MnRhPt6 (space group I4/mmm); r²SCAN; density of states N(E) averaged over approximately E$_F$ ± 0.4 eV: 1.029 states/eV per atom; maximum atom-resolved spin moment: 4.120 Bohr magnetons
TaNb$_2$C$_3$ (tantalum niobium carbide) (space group P4/nmm); HISS+SOC; density of states N(E) averaged over approximately E$_F$ ± 0.4 eV: 0.253 states/eV per atom
TaSi$_7$C$_8$ (space group R3m); BLYP; density of states N(E) averaged over approximately E$_F$ ± 0.4 eV: 0.138 states/eV per atom
Mg$_4$La$_5$Al intermetallic (space group P4/mmm), neutral Mg antisite on the Al site ($\mathrm{Mg_{Al}}$), simulation box of 40 atoms; HSE06; density of states N(E) averaged over approximately E$_F$ ± 0.4 eV: 0.814 states/eV per atom
Sc4InBiN2 (space group P-6m2), neutral Bi vacancy, 32-atom cell; MVS; density of states N(E) averaged over approximately E$_F$ ± 0.4 eV: 0.468 states/eV per atom
Lu$_3$Au$_5$ intermetallic (space group P-62m); PBEsol; density of states N(E) averaged over approximately E$_F$ ± 0.4 eV: 0.521 states/eV per atom; isotropic shear modulus μ (Hill approximation): 42.59 GPa; polycrystalline Young's modulus (Hill): 113.5 GPa; elastic constant C$_{11}$: 183.9 GPa; elastic constant C$_{12}$: 100.8 GPa; elastic constant C$_{13}$: 80.71 GPa
NiCo3Al2 (space group P4/mmm); PBEsol; density of states N(E) averaged over approximately E$_F$ ± 0.4 eV: 0.960 states/eV per atom; spin polarisation near the Fermi level: -46.01 %; isotropic shear modulus μ (Hill approximation): 97.08 GPa; polycrystalline Young's modulus (Hill): 250.6 GPa; elastic constant C$_{11}$: 250.0 GPa; elastic constant C$_{12}$: 176.2 GPa
ordered Ta$_{0.5}$Nb$_{0.5}$N (space group P-3m1), substitutional O on the N site ($\mathrm{O_{N}}$) (next to 6 Ta), dopant: O, 4.17%; r²SCAN; density of states N(E) averaged over approximately E$_F$ ± 0.4 eV: 0.282 states/eV per atom